DFT results

With HSE, we obtain for a complex of S at the As position and H at an interstitial site in GaAs (gallium(III) arsenide) (lowest-energy structure taken separately for each charge) (remark: the pair may not be bound) a ΔEf (q = +2, EF = E_VBM) at a hydrostatic volume change ΔV/V0 = -1.5% of 86 meV, a ΔEf (q = +2, EF = E_VBM) at a hydrostatic volume change ΔV/V0 = +1.5% of -83 meV, a strain-induced change in formation energy of the defect in charge state +2 with the Fermi level at the valence band maximum, most favourable orientation, (001) biaxial strain of -2% of 272 meV, a strain-induced change in formation energy of the defect in charge state +2 with the Fermi level at the valence band maximum, most favourable orientation, (001) biaxial strain of +2% of 126 meV, a strain-induced shift in formation energy for the lowest-energy defect orientation, uniaxial stress along [110], -1% strain, q = +2, EF = E_VBM of 134 meV and a strain-induced shift in formation energy for the lowest-energy defect orientation, uniaxial stress along [110], +1% strain, q = +2, EF = E_VBM of 19 meV.
Calculations on a complex of C at the O position and Y at the Al position in α-aluminium oxide in R-3c (lowest-energy structure taken separately for each charge) with HSE (remark: the supercell may bias an open shell's anisotropy; not checked against measurements) yield a hydrostatic strain-induced shift in formation energy for charge state q = 0 at ΔV/V = -1.5% of 441 meV, a hydrostatic strain-induced shift in formation energy for charge state q = 0 at ΔV/V = +1.5% of -432 meV, an E_form(ε_biax = -2%) − E_form(ε_biax = 0), (001) plane, q = 0 of 1063 meV, an E_form(ε_biax = +2%) − E_form(ε_biax = 0), (001) plane, q = 0 of -1030 meV, a formation enthalpy change of the defect in charge state 0 with uniaxial loading along [100] to -1% strain, preferred orientation of 151 meV and a formation enthalpy change of the defect in charge state 0 with uniaxial loading along [100] to +1% strain, preferred orientation of -220 meV.
Calculations on Cr on Sn's site in rutile SnO2 in P42/mnm (in its lowest form at each charge) with HSE (remark: the supercell may bias an open shell's anisotropy; not checked against measurements) yield a hydrostatic strain-induced shift in formation energy for charge state q = 0 at ΔV/V = -1.5% of -167 meV, a hydrostatic strain-induced shift in formation energy for charge state q = 0 at ΔV/V = +1.5% of 158 meV, an E_form(ε_biax = -2%) − E_form(ε_biax = 0), (001) plane, q = 0 of -266 meV, an E_form(ε_biax = +2%) − E_form(ε_biax = 0), (001) plane, q = 0 of 216 meV, a change in defect formation energy at -1% strain under uniaxial stress along [100], charge state 0 of -25 meV and a change in defect formation energy at +1% strain under uniaxial stress along [100], charge state 0 of 26 meV.
Calculations on a complex of substitutional B and substitutional Bi in Si (elemental silicon) (lowest-energy structure taken separately for each charge) with HSE yield a hydrostatic strain-induced shift in formation energy for charge state q = 0 at ΔV/V = -1.5% of -18 meV, a hydrostatic strain-induced shift in formation energy for charge state q = 0 at ΔV/V = +1.5% of 16 meV, a change in defect formation energy at -2% biaxial strain in the (001) plane, most favorable orientation, charge state 0 of -33 meV, a change in defect formation energy at +2% biaxial strain in the (001) plane, most favorable orientation, charge state 0 of 24 meV, a formation enthalpy change of the defect in charge state 0 with uniaxial loading along [110] to -1% strain, preferred orientation of -15 meV and a formation enthalpy change of the defect in charge state 0 with uniaxial loading along [110] to +1% strain, preferred orientation of -2 meV.